MgZnO2 (Cm), Mn substituting for Mg (site 1 of 2), 1 in 9
functional: DFT (PBEsol)
total magnetization of the cell: 5.001 μB
maximum local spin moment: 4.310 μB

Al3PAs2 (P3m1), Ge substituting for P, 1 in 4
functional: DFT (PBEsol)
remark: doubtful
total magnetization of the cell: 0.235 μB
maximum local spin moment: 0.042 μB

MgCdSn2O6 (No. 146), In_{Sn} defect (site 2 of 2), doped with 12.5% indium
functional: DFT (PBEsol)
remark: doubtful
total magnetization of the cell: 1 μB
maximum local spin moment: 0.077 μB

In3Al3PAs5 (No. 156), Va_{In}^{0} defect (site 1 of 3), supercell size: 36 atoms
functional: DFT (PBE)
remark: doubtful: the moment doesn't fit the electron count, so bands are partly filled on this k-mesh
total magnetization of the cell: 2.121 μB
maximum local spin moment: 0.236 μB

SiS2-type BeI2, B_{Be} defect, doped with 25% boron
functional: DFT-LDA
remark: doubtful
total magnetization of the cell: 0.229 μB
maximum local spin moment: 0.058 μB

FeBr3 (R-3), neutral Fe vacancy, 32-atom cell
functional: TPSS
remark: doubtful: the moment doesn't fit the electron count, so bands are partly filled on this k-mesh
total magnetization of the cell: 2.584 μB
maximum local spin moment: 3.651 μB

ZrNCl, neutral N vacancy in a sheet, 24-atom cell
functional: DFT (PBEsol)
remark: doubtful: the moment doesn't fit the electron count, so bands are partly filled on this k-mesh
total magnetization of the cell: 0.556 μB
maximum local spin moment: 0.061 μB

Y2TaNbO8 (No. 5), N_{O} defect (site 2 of 4), doped with 6.25% nitrogen
functional: mBJ
total magnetization of the cell: 1 μB
maximum local spin moment: 0.570 μB

Mg4SnSi3N8 (C2), Al substituting for Si (site 2 of 2), 1 in 6
functional: PBEsol+D3(BJ)
total magnetization of the cell: 0.933 μB
maximum local spin moment: 0.095 μB

YSi2NbO8 (No. 82), N_{O} defect (site 1 of 2), substituted fraction x = 1/16
functional: AM05
total magnetization of the cell: 1 μB
maximum local spin moment: 0.596 μB

HfZrSi2O8 (I-4m2), neutral Si vacancy (site 2 of 2), 36-atom cell
functional: r2SCAN+rVV10
total magnetization of the cell: 3.999 μB
maximum local spin moment: 0.757 μB

BaPbTi2O6 (No. 107), Li_{i}^{0} defect, supercell size: 30 atoms
functional: DFT (PBE)
remark: doubtful
total magnetization of the cell: 0.246 μB
maximum local spin moment: 0.137 μB

ordered Ge0.5Si2.5N4 (No. 6), C_{N} defect (site 3 of 8), substituted fraction x = 1/16
functional: PBE+D3(BJ)
remark: doubtful
total magnetization of the cell: 1 μB

Mn2ZrSnO6 (R3), Sb substituting for Sn, 1 in 4
functional: DFT (PBEsol)
total magnetization of the cell: 0.939 μB
maximum local spin moment: 4.325 μB

MgZn3O4 (R3m), neutral Zn vacancy (site 3 of 3), 32-atom cell
functional: revPBE
remark: doubtful: the moment doesn't fit the electron count, so bands are partly filled on this k-mesh
total magnetization of the cell: 1.85 μB
maximum local spin moment: 0.344 μB

BaSi6N8O (No. 8), vanadium at the Si position (next to 3 N and 1 O), substituted fraction x = 1/12
functional: DFT-LDA
total magnetization of the cell: 1 μB
maximum local spin moment: 0.868 μB

CuGaW2O8 (No. 3), N_{O} defect (site 3 of 4), doped with 12.5% nitrogen
functional: r2SCAN meta-GGA
total magnetization of the cell: 1 μB
maximum local spin moment: 0.649 μB

HfSnS2Se2 (No. 156), Bi_{Sn} defect, substituted fraction x = 1/4
functional: PBE+D3(BJ)
remark: doubtful: the moment doesn't fit the electron count, so bands are partly filled on this k-mesh
total magnetization of the cell: 0.556 μB
maximum local spin moment: 0.056 μB

GeSi2N4 (No. 6), In_{Ge} defect (site 1 of 2), substituted fraction x = 1/4
functional: DFT-LDA
remark: doubtful: the moment doesn't fit the electron count, so bands are partly filled on this k-mesh
total magnetization of the cell: 0.667 μB
maximum local spin moment: 0.188 μB

orthorhombic CaCl2 (Pnnm), S substituting for Cl, 12.5% S
functional: DFT (PBE)
total magnetization of the cell: 1 μB
maximum local spin moment: 0.856 μB

H4MnO2Cl2 (No. 12), Br_{Cl} defect, substituted fraction x = 1/8
functional: PBEsol+U
remark: not the ground state
total magnetization of the cell: 20 μB
maximum local spin moment: 4.668 μB

TlVC2 (R3m), neutral Tl vacancy, 28-atom cell
functional: BLYP
remark: doubtful: the moment doesn't fit the electron count, so bands are partly filled on this k-mesh
total magnetization of the cell: 0.791 μB
maximum local spin moment: 0.151 μB

Mo4SSe3Te4 (No. 156), Mo_{Se}^{0} defect (site 3 of 3), supercell size: 48 atoms
functional: DFT (PBEsol)
total magnetization of the cell: 1.994 μB
maximum local spin moment: 1.343 μB

Pb3ZrTi2O9 (No. 25), Zr_{Pb}^{0} defect (site 1 of 2), supercell size: 30 atoms
functional: DFT (PBE)
total magnetization of the cell: 0.034 μB
maximum local spin moment: 0.350 μB